First-principles data

Crystal, Symmetry, Theory, Result
orthorhombic CaY2Ge4O12, Cmme, DFT (r2SCAN), vib. free energy (50 K) 72 meV atom⁻¹; vib. free energy (100 K) 70 meV atom⁻¹; vib. free energy (200 K) 61 meV atom⁻¹; vib. free energy (298 K) 45 meV atom⁻¹; vib. free energy (600 K) -39 meV atom⁻¹; vib. free energy (1000 K) -205 meV atom⁻¹
Tl2Zr3OF12, R-3m, DFT (r2SCAN), wavenumber of the highest-lying longitudinal polar phonon 673 cm⁻¹
tetragonal PtSO4, P42/m, DFT (r2SCAN), 298 K rms displacement ⟨u_c²⟩^(1/2) of platinum atoms 0.070 Å; u_rms of Pt perpendicular to c at 298 K 0.090 Å; 298 K rms displacement ⟨u_c²⟩^(1/2) of sulfur atoms 0.067 Å; u_rms of S perpendicular to c at 298 K 0.092 Å; 298 K rms displacement ⟨u_c²⟩^(1/2) of oxygen atoms 0.093 Å; u_rms of O perpendicular to c at 298 K 0.108 Å
cubic In7AlAs8, F-43m, HSE06 + SOC, intrinsic thermopower at 600 K -409 μV/K; intrinsic thermopower at 900 K -262 μV/K